Calculated properties

r²SCAN+rVV10 predicts that GeCl4 adsorbed on the bare (111) facet of Ir (coverage 0.98 per nm², intact) (remark: partly dissociated, with a bond stretched by over 18%; at best metastable, as a reacted form is lower in r2SCAN+rVV10) has a shortest bond from adsorbate Ge to surface Ir of 2.40 Å, a shortest bond from adsorbate Cl to surface Ir of 2.39 Å and a largest Ge-Cl bond length change, adsorbed minus free molecule of 0.440 Å.